compound	space group	system	functional	calculated VBM–CBM gap [eV]
TiC2O6	C222	-	r2SCAN meta-GGA	3.1
GaInAsSb	R3m	(11-20) surface plane, 8.8 Å film	revPBE	0.8